DFT results

Bromine at an interstitial site (Brᵢ) in trinickel aluminide in Pm3̄m, #221 (most stable site, Br next to 6 Ni, host Ni displaced off the lattice sites, Br taken from Br2 gas) was studied in r2SCAN+rVV10 on rescaled r2SCAN geometries (remark: not checked against measurements; run without spin, though r2SCAN would give the crystal moments; the small cell strains the interstitial, raising its energy), where its solution energy (without zero-point energy) equals 5.70 eV and its solution energy (with zero-point energy from r2SCAN) equals 5.74 eV.
Within HSE06 on r2SCAN geometries, an In atom (bonded to 5 O at 2.07 to 2.13 Å) in indium gallium oxide (amorphous, 2 In per 1 Ga) (defect-free, quenched sample 8) (remark: such values missed their lab check, which had only other elements; a learned potential made the glass; the sign means little, as η is near 1) is found to have a quadrupole coupling C_Q of ¹¹⁵In of 156 MHz.
Within r2SCAN on HSE06 geometries, zinc at an interstitial site (Znᵢ) in zincblende SiGe (an ordered alloy, charge +1, spin 1/2, about Td symmetry, nucleus: Ge with 4 Si at 2.40 to 2.47 Å and 1 Zn at 2.83 Å, 2.83 Å from the atom with the most spin, mean of 6 alike) is found to have a net spin on the atom (in its Voronoi cell) of 0.012 electrons.
the aqueous reaction SiF3(CH=CH2) + HF → CH2(=CH2) + SiF4 (undissociated molecules at 1 mol/L in pure water, no explicit solvent) was studied in r2SCAN-D4/SMD//B3LYP-D4 (remark: checked against only a few measurements; the continuum hydrates HF too weakly), where its Gibbs energy of reaction at 25 °C equals -109.7 kJ/mol.
Within r2SCAN+rVV10, the reaction GeH3SiH3(g) → GeH2SiH3* + H* (dissociative adsorption) at the two atoms of one dimer (bare Si and bare Si) on 2×1-reconstructed Si(001) with all other surface sites terminated by H (2.36 nm² cell) (remark: its k-points omit Γ, so the gap may be too wide) is found to have a highest occupied level of the slab (before the step, relative to vacuum) of -5.15 eV and a lowest unoccupied level of the slab (before the step, relative to vacuum) of -3.98 eV.
A technetium-on-tin substitution (TcSn) in rutile stannic oxide in P4₂/mnm, #136 (charge 0, spin 3/2, about D2h symmetry) was studied in PBEsol on HSE06 geometries, where its net spin on all the O atoms equals 0.67 electrons, its net spin on all the Sn atoms equals 0.07 electrons and its net spin on all the Tc atoms equals 2.26 electrons.
the reaction Hf(MeCp)(CH3)* → Hf(CH3)* + (MeCp)* on Hf/N-terminated HfN(100) was studied in rev-vdW-DF2 (remark: DFT didn't follow the whole path), where its Hf-C distance in the transition state (breaking bond) equals 3.83 Å, its magnitude of the transition state's imaginary frequency (rigid slab) equals 70 cm-1, its net Bader charge on the adsorbate in the transition state equals -0.71 e and its zero-point correction to the forward barrier equals -0.06 eV.
Within RPBE//rev-vdW-DF2, the reaction AlH(CH3)2* → Al(CH3)2* + H* on Al-terminated γ-TiAl(110) precovered with 4.4 N(CH3)2 per nm² (1.37 nm² cell) (remark: the layer rearranges into a higher form than its reference, and a lower one may exist) is found to have a reverse activation barrier from the separately adsorbed products of 1.14 eV, an energy of the transition state relative to the gas-phase reactant of 0.84 eV and an energy of the transition state less that on the clean surface, both relative to the gas of 1.65 eV.
An O atom (bonded to 2 In and 1 Ga at 1.85 to 2.25 Å) in amorphous In-Ga oxide (In:Ga = 3:1) (defect-free, quenched sample 5) was studied in DFT-r2SCAN (remark: such values missed their lab check; a learned potential made the glass), where its quadrupole coupling C_Q of ¹⁷O equals 4.89 MHz and its field-gradient asymmetry η equals 0.68.
an extra Ag atom in hydrogenated amorphous silicon carbide (SiC:H) with 42% H (charge +1, mean over cells' lowest sites) was studied in DFT-r2SCAN (remark: this method missed its lab check; the glass is a bond-switching model), where its distance from Ag to its nearest atom equals 1.90 Å.
interstitial H in amorphous In-Ga-Zn oxide (In:Ga:Zn = 3:1:2) (168-atom sample no. 7) was studied in HSE06 + transition-state theory with r2SCAN prefactors (remark: a learned potential made the glass; the activation energy is too high, to judge by measurements), where its log10 of the defect's diffusivity in cm²/s (charge +1, at 100 °C) equals -18.3, its log10 of the defect's diffusivity in cm²/s (charge +1, at 200 °C) equals -14.6, its log10 of the defect's diffusivity in cm²/s (charge +1, at 300 °C) equals -12.2 and its log10 of the defect's diffusivity in cm²/s (charge +1, at 400 °C) equals -10.4.
An F atom (in a molecule with no bond to the surface; bonded to Cl; F-Cl 1.63 Å) of intact adsorbed ClF3 on fluorinated monoclinic HfO₂(1̄11) surface (18.3 F/nm²) (coverage 0.76 per nm²) was studied in r2SCAN ΔSCF on r2SCAN+rVV10 geometries (remark: not checked against measurements; the surface is metastable, as it has a lower form; partly dissociated, with a bond stretched by over 18%; a bond of the surface opens; less sure, as electrons probably drifted into a level that the hole pulls down), where its core-level F 1s binding-energy shift (relative to F bonded to Cl in gaseous ClF3, 1.71 Å from its heavy neighbour) equals 1.52 eV and its final-state (screening) part of the F 1s shift (relative to F bonded to Cl in gaseous ClF3, 1.71 Å from its heavy neighbour) equals -1.60 eV.